Simulation summary

NiTaC2 (Pnma) was studied in PBE, where its net moment equals 0.00 μB/atom.

Within r2SCAN, CsCrGeO4 (Pna21) is found to have a net moment of 0.43 μB/atom.

Sr2TiRuO6 (P4/mmm) was studied in PBEsol (remark: doubtful), where its net moment equals 0.05 μB/atom.

V3SbO6 (R3) was studied in r2SCAN, where its net moment equals 0.21 μB/atom.

Within WC, fcc Ni is found to have a net moment of 0.62 μB/atom. Measurements on it find a saturation moment per atom of 0.604 μB (fcc).

MnZnPI (Cm) (+2.25% biaxial strain in the (010) plane, other dimensions held) was studied in PBE, where its net moment equals 0.00 μB/atom.

Ce2ScLuO6 (P3m1) was studied in PBE, where its net moment equals 0.20 μB/atom.

CoPd2Pt (P2/m) was studied in optB88-vdW, where its net moment equals 0.70 μB/atom.

EuYRu4Al6 (P6/mmm) (sheared by +1.5% between the [1-100] and [0001] axes) was studied in PBEsol, where its net moment equals 0.60 μB/atom.

Gd2SiMoO8 (I-4) (-1.5% isotropic strain within the (001) plane) was studied in PBEsol, where its net moment equals 1.17 μB/atom.

LiCuFeF4 (P4122) was studied in PBE+U, where its net moment equals 0.57 μB/atom.

Within PBEsol, Co3Zn3As2 (Pmm2) (same cell size and shape as Pt3Zn3As2) is found to have a net moment of 0.32 μB/atom.